Computed values

crystal & case & method & remark & log10 of the desorption rate constant of the gaseous product in s⁻¹ at 250 °C & log10 of the reaction probability at 250 °C \\
\hline
amorphous MoO3 with 4.1 OH/nm² (native-oxide model for Mo) after O-H* + MoO2Br2 → O-MoO2Br* + HBr & reaction MoO2Br* + H2 → MoHO2* + HBr, 1.46 nm² cell, gas at 10 Pa & transition-state theory on r2SCAN+rVV10 & not checked against measurements; one patch of a glass that a learned potential made; the precursor's own reaction is doubtful & 12.1 & -14.5 \\
amorphous HfO2 surface bearing 6.7 OH groups per nm² & reaction O-H* + HfI4 → O-HfI3* + HI at a full inhibitor layer of (dimethylamino)trimethylsilane (bound by SiMe3(NMe2) + H* → SiC3H9* + C2H7N; 2.5 per nm²), 1.19 nm² cell, gas at 10 Pa & transition-state theory on r2SCAN+rVV10 & not checked against measurements; one patch of a glass that a learned potential made; with estimated vibrations & 12.3 & -9.9 \\